First-principles data

rev-vdW-DF2 predicts that the band of the rock of CH3 bonded to N (the 4th highest in wavenumber of 4 such; 5 modes per cell) at the reacting site after the step Hf(NMe2)4 → Hf(NMe2)3* + NMe2* on bare iridium (111) substrate (1.0 nm² cell) (remark: such values missed their lab check in r2SCAN+rVV10; the product may have lower forms) has a harmonic wavenumber (intensity-weighted mean) of 1047 cm-1.
DFT (LDA) predicts that HfO2, tetragonal, S.G. P42/nmc, 6.25% of cation sites occupied by Sn (clamped to the polar phase's (001) plane at 0% biaxial strain, in its own lowest orientation, one quasi-random Hf30Sn2O64 cell) (remark: the same calculation in r2SCAN+rVV10 missed its lab check; the tetragonal cell is distorted, and is tetragonal only on average) has a mean static permittivity (at fixed strain) of 46.4, a static permittivity normal to the film (at fixed strain, with its fourfold axis in the film's plane) of 77.3, a lowest principal static permittivity (at fixed strain) of 17.9, a middle principal static permittivity (at fixed strain) of 43.8 and a highest principal static permittivity (at fixed strain) of 77.4.
r2SCAN ΔSCF gives a Ga interstitial neighboring In incorporated on the Ga sublattice in β-Ga2O3 (charge +3, on the Ga site with 4 O at 1.84 to 1.87 Å and the Ga site with 6 O at 1.94 to 2.07 Å, atom: O with 3 Ga at 1.90 to 2.06 Å and 1 In at 2.22 Å, 2.2 Å from the defect) (remark: such values missed their lab check) a core-level O 1s binding-energy shift (relative to the same site in the perfect crystal) of 1.49 eV, a core-level O 1s binding-energy shift (relative to the mean over O's sites in the perfect crystal) of 1.59 eV, an initial-state part of the O 1s shift (relative to the same site in the perfect crystal) of 1.50 eV and a final-state (screening) part of the O 1s shift (relative to the same site in the perfect crystal) of -0.01 eV.
HSE06 on r2SCAN geometries predicts that a Zn atom (bonded to 4 O; 3.36 Å from the defect) at an O vacancy holding one H (charge +1; as H on metal; the missing O was bonded to 1 Ga and 2 Zn; nearest metals Ga at 1.8 Å, Zn at 1.9 Å, Zn at 2.6 Å, Zn at 3.4 Å and Ga at 3.4 Å) in amorphous Ga-Zn-O with Ga:Zn = 1:2 (remark: such values missed their lab check; a learned potential made the glass) has a quadrupole coupling C_Q of ⁶⁷Zn of 26.0 MHz.
HSE06 on r2SCAN geometries predicts that an O atom (bonded to 3 In and 1 Zn at 2.02 to 2.18 Å) in amorphous In-Ga-Zn oxide (In:Ga:Zn = 2:1:2) (defect-free, quenched sample 7) (remark: such values missed their lab check; a learned potential made the glass) has a quadrupole coupling C_Q of ¹⁷O of 1.93 MHz.
r2SCAN on r2SCAN+rVV10 geometries predicts that the adsorbed product of the step O-H* + Ni(iPr-amd)2 → O-Ni(iPr-amd)* + HiPr-amd (iPr-amd = N,N'-diisopropylacetamidinato) on (101) face of alpha-cristobalite SiO2 carrying 4.9 hydroxyls per square nanometre as single silanols (coverage 0.61 per nm²) (remark: the product may have lower forms) has a shift of the vacuum level by the adsorbate (relative to the adsorbate-free surface) of -0.91 eV.
r2SCAN ΔSCF on r2SCAN+rVV10 geometries gives a surface Hf atom (bonded to 6 O, and to Co of the adsorbate; 1.1 Å below the adsorbate-free surface's top heavy atom) beside intact adsorbed CoCp(CO)2 on bare monoclinic HfO2(-111) (coverage 0.76 per nm²) (remark: its lab check passed, but had no case like this; less sure, as electrons probably drifted into a level that the hole pulls down; less sure for a transition metal in a compound) a core-level Hf 4f7/2 binding-energy shift (relative to the substrate's own line) of 0.00 eV and a final-state (screening) part of the Hf 4f7/2 shift (relative to the substrate's own line) of -0.09 eV.
ωB97X-D3(BJ) predicts that the bimolecular gas-phase exchange WHCl5 + BH3 → WH2Cl4 + BH2Cl has a W-Cl distance (reacting bond in the first reactant) of 2.28 Å, a W-Cl Mayer bond order (reacting bond in the first reactant) of 1.12, a Hirshfeld charge on the W in the first reactant of 0.53 e, a B-H distance (reacting bond in the second reactant) of 1.20 Å, a B-H Mayer bond order (reacting bond in the second reactant) of 0.98 and a Hirshfeld charge on the B in the second reactant of 0.18 e.
G0W0@ωB97X-D3(BJ)//ωB97X-D3(BJ) gives gaseous MoOCl(NEtMe) (name: chloro(ethylmethylamido)oxomolybdenum) (remark: not checked against measurements; a ground state's spin is unsure) a binding energy of occupied level 13 (counted from the highest, with levels of like energy grouped) of 13.2 eV, a binding energy of occupied level 14 (counted from the highest, with levels of like energy grouped) of 13.3 eV, a binding energy of occupied level 15 (counted from the highest, with levels of like energy grouped) of 13.4 eV, a binding energy of occupied level 16 (counted from the highest, with levels of like energy grouped) of 14.2 eV, a binding energy of occupied level 17 (counted from the highest, with levels of like energy grouped) of 15.2 eV and a binding energy of occupied level 18 (counted from the highest, with levels of like energy grouped) of 16.0 eV.
RPBE//r2SCAN+rVV10 gives the etch step *OH + *OH → *O + H2O(g) (H2O forming from OH and a neighbouring OH; once the site has reacted with 2 HCl) on bare (001) surface of monoclinic WO3 (1.08 nm² cell) (remark: not checked against measurements; other bonds change too; the initial surface may have a lower form) a reaction energy (to the separated products, at the best site found) of -0.29 eV.
HISS + transition-state theory with a kT/h prefactor gives a Si dangling bond backed by two Si and one Ge near the SiO2/Si0.5Ge0.5(001) interface, with the Si0.5Ge0.5 strained to Si (0.8 Å into the Si0.5Ge0.5 from interface 2, total charge +1, reaction: Si-H + H in a bond of the channel → bare Si + H2) (remark: one path at one site in one model; the H2 is bound to the site; the same calculation in HSE06 missed its lab check) a log10 of the zero-point-corrected reverse rate per second (at 125 °C) of 8.2 and a log10 of the zero-point-corrected reverse rate per second (at 400 °C) of 10.4.
DFT-PBEsol predicts that Si-terminated NiSi2(111)/Si-terminated 3C-SiC(111) coincidence interface with S on the Ni site (one solute atom per 1.13 nm², matched at 9:13 surface cells, rotated by 13.9°, SiC strained by 2.9% and 2.9%) (remark: not checked against measurements; an idealized interface, with no sites tried inside the SiC; the solute relaxes over 1 Å off that site) has a segregation energy from a substitutional site in bulk NiSi2 (negative if bound) (most stable site) of -1.71 eV.
r2SCAN on HSE06 geometries gives the H interstitial neighboring Hf incorporated on the La sublattice in A-type La2O3 (charge -1, spin 1/2, about Cs symmetry, nucleus: La with 7 O at 2.33 to 2.76 Å, 4.07 Å from the atom with the most spin, mean of 2 alike) (remark: a lower, rearranged state exists; the cell is far too small for this state) a net spin on the atom (in its Voronoi cell) of 0.005 electrons.
DFT-PBEsol gives random substitution of tungsten by zinc in W (No. 229) (6.0 per 100 lattice sites) a density of states at the Fermi level of 0.46 states/(eV atom).
DFT-PBEsol gives the band of the antisymmetric Ge-H stretch of GeH3 bonded to Si (one mode per cell) at the reacting site after the step Ge2H6(g) → GeH3* + GeH3* (at two bonded surface atoms (bare Si and bare Ge)) on H/Si(110) (H-capped everywhere but the reacting site) (1.3 nm² cell) (remark: the product may have lower forms) a harmonic wavenumber of 2067 cm-1.
DFT-r2SCAN gives S segregant at the N-terminated Mo(110)/WC-type TaN(0001) coincidence interface (one solute atom per 1.05 nm², matched at 15:14 surface cells, rotated by 0.4°, TaN strained by 1.4% and -0.7%) (remark: this method missed its lab check; an idealized interface, with no sites tried inside the TaN; the fracture surfaces are metastable; the host has moments that may be an artifact) a Rice-Wang change in the work of separation per solute atom (negative if embrittling) (solute on the TaN fracture surface) of -1.89 eV and a change in the work of separation per area (solute on the TaN fracture surface) of -0.29 J/m².
HSE06 ΔSCF on r2SCAN geometries predicts that the H interstitial neighboring a missing Zr atom in O4 Si1 Zr1 (No. 141) (charge -3, atom: Zr with 8 O at 1.98 to 2.44 Å, 3.5 Å from the defect) (remark: such values missed their lab check, which had only other elements) has a core-level Zr 3d binding-energy shift (relative to the perfect crystal) of -1.21 eV.
DFT-r2SCAN gives Ca-doped polar orthorhombic HfO2 (Pca2₁) with Ca on 6.25% of cation sites and charge-compensating vacancies on 3.12% of O sites ((111) film at +2% biaxial strain, one quasi-random Hf30Ca2O62 cell, uniform polarization reversal through the tetragonal structure) (remark: not checked against measurements; the tetragonal structure is distorted) a switching barrier of 37.5 meV per formula unit, an energy of the reversed state relative to the start, with the dopants left in place of 31.9 meV per formula unit and a spontaneous polarization (half the charge switched along c) of 36.8 μC/cm².
PBEsol ΔSCF on r2SCAN+rVV10 geometries gives an O atom (bonded to O, and to O of the surface) of intact adsorbed O3 on pristine monoclinic ZrO2(-111) (coverage 0.75 per nm²) (remark: its lab check passed, but had no case like this; less sure, as electrons probably drifted into a level that the hole pulls down) a core-level O 1s binding energy (from the vacuum level of the adsorbate-free surface, calibrated to one measured line) of 539.92 eV and a core-level O 1s binding-energy shift (relative to the substrate's own line) of 4.58 eV.
rev-vdW-DF2 gives the reaction Al(C2H5)(acac)* → Al(acac)* + C2H5* on Al-terminated Ni2Al3(10-11) (acac: acetylacetonate) (remark: this method puts whole depositions too far uphill) a reaction energy (each species adsorbed separately) of 0.28 eV.
r2SCAN+rVV10 predicts that TiO2:Zn,Ta (rutile, 4 Zn_Ti + 8 Ta_Ti in 12 f.u.) (lowest arrangement found, stress-free, space group P42/mnm, the ideal rutile cell's axes a ≤ b) (remark: this method missed its lab check; its force constants are noisier than usual; undoped rutile TiO2 comes out much too soft) has a soft-mode frequency along a of 158 cm-1, a soft-mode frequency along b of 158 cm-1, a soft-mode frequency along c of 282 cm-1, a soft-mode share of the ionic permittivity along a of 0.23, a soft-mode share of the ionic permittivity along b of 0.23 and a soft-mode share of the ionic permittivity along c of 0.89.
HSE06 on r2SCAN geometries gives an In atom (bonded to 5 O; to 6 O without the defect; 2.50 Å from the defect) at an O vacancy (charge +2; the missing O was bonded to 3 In and 1 Zn; nearest metals In at 2.2 Å, Zn at 2.4 Å, In at 2.4 Å, In at 2.5 Å and Zn at 2.8 Å) in amorphous In-Ga-Zn oxide (In:Ga:Zn = 2:1:3) (remark: such values missed their lab check, which had only other elements; a learned potential made the glass) a quadrupole coupling C_Q of ¹¹⁵In of 200 MHz.
DFT-HSE06 predicts that a substitutional Pt dopant in C (No. 227) (net spin 1 μB at charge +1 and 0 μB at charge 0) (remark: the spin is unsure; such values missed their lab check) has a relaxation energy (charge +1, from the geometry of charge 0) of 0.34 eV, a Huang Rhys factor (charge +1, from the geometry of charge 0) of 16, an effective phonon energy (charge +1, along the +1/0 configuration coordinate) of 21 meV, a relaxation energy (charge 0, from the geometry of charge +1) of 0.32 eV, a Huang Rhys factor (charge 0, from the geometry of charge +1) of 11 and an effective phonon energy (charge 0, along the +1/0 configuration coordinate) of 29 meV.
DFT-r2SCAN predicts that H at the Σ5 symmetric tilt grain boundary on the (210) plane with [001] tilt axis in fcc Ag (most stable site, one solute atom per 0.75 nm²) has a shortest H-Ag distance from the solute of 1.90 Å, a Bader charge of the H solute of -0.20 e and a Voronoi volume of the H solute of 10.9 Å³.